According to DFT-HSE06, an O vacancy with added F near the interface of SiO$_2$ on relaxed Si$_{0.25}$Ge$_{0.75}$(001) (0.0 Å deep in a-SiO$_2$, measured from interface 1) (remark: one site in one model; shallow levels aren't counted; its depth differs with its charge) has a stable charge with the Fermi level at the VBM of Si0.25Ge0.75 of 1 e and a stable charge with the Fermi level at the CBM of Si0.25Ge0.75 of -1 e.